First-principles data

Crystal	Case	Theory	Remark	Result
amorphous In-Ga oxide (In:Ga = 1:2)	O atom (bonded to 3 Ga; 2.59 Å from the defect) at an O vacancy holding one H (charge -1; as H on metal; the missing O was bonded to 1 In and 2 Ga; nearest metals Ga at 1.6 Å, In at 1.7 Å, Ga at 2.1 Å, Ga at 3.2 Å and Ga at 3.8 Å)	HSE06 on r2SCAN geometries	such values missed their lab check; a learned potential made the glass; metals trap two of the electrons, and in HSE06 such forms are almost never as stable as charge +1	quadrupole coupling C_Q of ¹⁷O 5.47 MHz
a-In–Ga–Zn–O with cation ratio In:Ga:Zn = 1:4:1	O atom (bonded to 1 In and 2 Ga; 2.88 Å from the defect) at an O vacancy (charge +2; the missing O was bonded to 1 In, 1 Ga and 1 Zn; nearest metals Ga at 2.0 Å, Zn at 2.3 Å, In at 2.8 Å, Ga at 3.1 Å and Zn at 3.1 Å)	LAK on r2SCAN geometries	such values missed their lab check; a learned potential made the glass; includes a lasting rearrangement of the glass	quadrupole coupling C_Q of ¹⁷O 5.28 MHz
amorphous InGaO_x (In/Ga = 1/5)	O atom (bonded to 3 Ga; 1.71 Å from the defect) at interstitial H (charge +1; as a hydroxyl; nearest metals Ga at 2.2 Å, Ga at 2.5 Å, In at 2.6 Å, Ga at 2.8 Å and Ga at 3.0 Å)	HSE06 on r2SCAN geometries	such values missed their lab check; a learned potential made the glass	quadrupole coupling C_Q of ¹⁷O 4.59 MHz
amorphous GaZnO_x (Ga/Zn = 5/1)	O atom (bonded to 3 Ga at 1.81 to 2.16 Å), non-defective cell, melt-quench realization 4	DFT-r2SCAN	such values missed their lab check; a learned potential made the glass	quadrupole coupling C_Q of ¹⁷O 5.87 MHz; field-gradient asymmetry η 0.37
amorphous GaZnO_x (Ga/Zn = 1/1)	O atom (bonded to 2 Ga and 1 Zn; 2.97 Å from the defect) at an O vacancy (charge +2; the missing O was bonded to 1 Ga and 2 Zn; nearest metals Ga at 2.3 Å, Zn at 2.4 Å, Zn at 2.9 Å, Ga at 2.9 Å and Ga at 3.1 Å)	DFT-r2SCAN	such values missed their lab check; a learned potential made the glass	quadrupole coupling C_Q of ¹⁷O 5.36 MHz; field-gradient asymmetry η 0.30
amorphous InZnO_x (In/Zn = 2/1)	O atom (bonded to 3 In and 1 Zn at 2.04 to 2.21 Å), non-defective cell, melt-quench realization 8	HSE06 on r2SCAN geometries	such values missed their lab check; a learned potential made the glass	quadrupole coupling C_Q of ¹⁷O -2.53 MHz
a-In–Ga–Zn–O with cation ratio In:Ga:Zn = 3:2:1	O atom (bonded to 2 In and 1 Ga at 1.82 to 2.19 Å), non-defective cell, melt-quench realization 8	DFT-r2SCAN	such values missed their lab check; a learned potential made the glass	quadrupole coupling C_Q of ¹⁷O 5.75 MHz; field-gradient asymmetry η 0.23
amorphous In-Ga-Zn oxide (In:Ga:Zn = 1:3:6)	O atom (bonded to 1 Ga and 3 Zn; 2.94 Å from the defect) at an O vacancy with one H 2.9 Å away (charge -1; as H on metal; the missing O was bonded to 1 Ga and 2 Zn; the metals nearest to the vacant site are Ga at 1.5 Å, Zn at 1.7 Å, Zn at 1.8 Å, Zn at 2.7 Å and Ga at 3.3 Å)	DFT-r2SCAN	such values missed their lab check; a learned potential made the glass; metals trap two of the electrons, and in HSE06 such forms are almost never as stable as charge +1	quadrupole coupling C_Q of ¹⁷O -2.33 MHz; field-gradient asymmetry η 0.83
amorphous InZnO_x (In/Zn = 1/2)	O atom (bonded to 2 In and 2 Zn; 1.56 Å from the defect) at an O vacancy (charge +2; the missing O was bonded to 2 In and 2 Zn; nearest metals Zn at 2.1 Å, Zn at 2.3 Å, In at 2.4 Å, In at 2.4 Å and Zn at 2.8 Å)	LAK on r2SCAN geometries	such values missed their lab check; a learned potential made the glass; includes a lasting rearrangement of the glass	quadrupole coupling C_Q of ¹⁷O 1.45 MHz
amorphous InZnO_x (In/Zn = 1/1)	O atom (bonded to 2 In and 2 Zn; 2.71 Å from the defect) at interstitial H (charge -1; as H on metal; nearest metals Zn at 1.6 Å, Zn at 1.6 Å, In at 2.9 Å, In at 2.9 Å and In at 3.2 Å)	LAK on r2SCAN geometries	such values missed their lab check; a learned potential made the glass; usually not the lowest form at this charge; includes a lasting rearrangement of the glass	quadrupole coupling C_Q of ¹⁷O 1.14 MHz
amorphous Ga-Zn oxide (Ga:Zn = 2:1)	O atom (bonded to 3 Ga; 3.36 Å from the defect) at an O vacancy (charge +2; the missing O was bonded to 2 Ga and 1 Zn; nearest metals Zn at 1.9 Å, Ga at 1.9 Å, Ga at 3.0 Å, Zn at 3.3 Å and Ga at 3.5 Å)	HSE06 on r2SCAN geometries	such values missed their lab check; a learned potential made the glass	quadrupole coupling C_Q of ¹⁷O 5.13 MHz
amorphous InGaO_x (In/Ga = 1/1)	O atom (bonded to 1 In and 2 Ga at 1.83 to 2.08 Å), non-defective cell, melt-quench realization 6	DFT-r2SCAN	such values missed their lab check; a learned potential made the glass	quadrupole coupling C_Q of ¹⁷O 5.54 MHz; field-gradient asymmetry η 0.27